MgTi<sub>2</sub>O<sub>4</sub> spinel (space group Fd-3m); MACE-MPA-0 (machine-learned potential); V/N: 11.1 A^3/atom
Ti<sub>6</sub>Sb<sub>2</sub>O (space group C2/m); PBEsol; V/N: 16.0 A^3/atom
pyrite-type SiN<sub>2</sub>, +1.2% biaxial strain parallel to (001); PBEsol; conduction-band effective mass: 0.62 mₑ
PdAg<sub>3</sub>Au<sub>3</sub>In<sub>5</sub> (space group P3m1); LDA; formation energy from the elements: -0.08 eV atom⁻¹
Nb<sub>3</sub>InO<sub>9</sub> (space group P6mm); r²SCAN; mass density: 4.740 g/cm^3; mean nearest-neighbour distance: 1.937 Å; lattice parameter a: 7.368 Å; c: 4.005 Å; ⟨d⟩ from the Nb site to its 6 NNs: 1.989 Å
Cu<sub>4</sub>Al (space group P2<sub>1</sub>3), +2% equibiaxial strain in (110), other strain components zero; PET-OMAD-S (machine-learned potential); E<sub>strained</sub> − E<sub>unstrained</sub>: 8.527 meV per atom; average in-plane stress (tensile positive): 5.378 GPa
Ba<sub>2</sub>AgPd<sub>3</sub>Al<sub>4</sub> (space group P-4m2); revTPSS (remark: doubtful: it includes the strain energy of another functional's geometry); formation energy from the elements: -0.47 eV atom⁻¹
Mg<sub>5</sub>Y (space group C2/m); MEAM (force field) (remark: doubtful: it relaxed to a cell whose proportions differ from the given one's by over 8%); ΔE relative to Cmmm: 11.60 meV per atom
SrAgAs (space group Immm); PBEsol; minimum optical phonon frequency ω<sub>min</sub> at the Γ point (imaginary modes negative): 45.72 1/cm
MnCoFe<sub>2</sub> (space group P4/mmm), uniaxial strain ε = +0.75% along [001]; rSCAN; net magnetic moment μ: 1.97 μ_B/atom
W<sub>2</sub>Pd<sub>2</sub>AgAu (space group Imma); r²SCAN; lattice parameter a: 3.923 Å; lattice parameter b: 3.924 Å; c: 24.91 Å; mass density: 15.34 g/cm^3; mean nearest-neighbour distance: 2.742 Å; d<sub>min</sub>(Au–first shell): 2.774 Å
LaCrC2 (space group Amm2), at 2 GPa; PET-OMat-S (machine-learned potential); V/N: 14.3 A^3/atom
Pt<sub>2</sub>CuAl<sub>4</sub> (space group C2/m); PBEsol; formation energy from the elements: -0.61 eV atom⁻¹
Zn<sub>2</sub>Hg<sub>2</sub>SSe<sub>3</sub> (space group R3m); PET-MAD-S 1.6 (machine-learned potential); V/N: 25.2 A^3/atom
CH<sub>4</sub>N<sub>2</sub>O (space group Pnma); r²SCAN+D3(BJ)-ATM+SOC; V/N: 8.0 A^3/atom
YScFe<sub>2</sub>CGe<sub>2</sub> (space group Cm); PBEsol; formation energy from the elements: -0.66 eV atom⁻¹
RbCNS (space group Pbcm); HSE06@PBE; calculated lowest direct band-gap energy E<sub>dir</sub>: 5.273 eV
Sr<sub>2</sub>ZrPbO<sub>6</sub> (space group Pmma); MACE-MPA-0+D3(BJ) (machine-learned potential); V/N: 14.6 A^3/atom
TiAg (space group P4/mmm); PBEsol; C<sub>13</sub>: 104.6 GPa; C<sub>33</sub>: 194.3 GPa; C<sub>44</sub>: 76.78 GPa; ν<sub>VRH</sub>: 0.357; longitudinal wave velocity of the polycrystalline aggregate: 4.783 km s⁻¹; shear sound speed (polycrystalline): 2.257 km s⁻¹
Zn<sub>7</sub>Cu (space group Fmmm), -4.5% biaxial strain parallel to (010); HSE06; calculated E<sub>gap</sub>: 0.00 eV
MnPt<sub>6</sub>In (space group P4/mmm), strained +1.8% in shear between [110] and [001]; PBEsol+DMFT; highest long-lived on-site d-electron moment in the paramagnetic (PM) phase: 3.941 μ_B; largest instantaneous d-electron local moment: 4.047 μ_B
Ir<sub>7</sub>Sb (space group Fm-3m); rSCAN; DOS within ~0.2 eV of E<sub>F</sub>: 0.758 states/eV per atom
VSn<sub>3</sub>S<sub>6</sub>Se<sub>2</sub> (space group C2); HSE06; max. atomic spin moment m<sub>s</sub>: 1.121 μ_B
CuCo3Al2 (space group P4/mmm); PBEsol+SOC; calculated E<sub>gap</sub>: 0.00 eV
Mn<sub>3</sub>Sn (space group P6<sub>3</sub>/mmc), external pressure of 2 GPa; PBEsol; net magnetic moment μ: 1.24 μ_B/atom
Sr<sub>4</sub>SbNBr<sub>2</sub> (space group P2<sub>1</sub>/m); PBEsol; V/N: 30.6 A^3/atom
ZrPt2Ni (space group I4/mmm); PET-OMat-S (machine-learned potential); Hill shear modulus: 79.97 GPa; Hill-averaged Young's modulus: 212.7 GPa; C<sub>11</sub>: 268.6 GPa; C<sub>12</sub>: 179.7 GPa; C<sub>13</sub>: 169.1 GPa; C<sub>33</sub>: 298.6 GPa
C<sub>8</sub>H<sub>2</sub>Cl<sub>4</sub>O<sub>4</sub> (space group C2/m), external pressure of 4.5 GPa; HSE06+BSE; E<sub>B</sub> of the lowest-lying direct exciton: 1.338 eV; lowest bright exciton energy: 3.202 eV; refractive index n at 589 nm with electron-hole interaction: 2.025
Ni<sub>4</sub>B (space group R-3m); PBEsol; max. atomic spin moment m<sub>s</sub>: 0.369 μ_B
CoPt4Ni2Cu (space group P4mm); HSE06; net magnetic moment μ: 0.72 μ_B/atom
Y<sub>2</sub>GeC (space group P6<sub>3</sub>/mmc); SevenNet-l3i5 (machine-learned potential); V/N: 20.8 A^3/atom
BaCaN<sub>4</sub> (space group C2), strained +4.5% in shear between [001] and [010]; HSE06; DOS within ~0.2 eV of E<sub>F</sub>: 0.321 states/eV per atom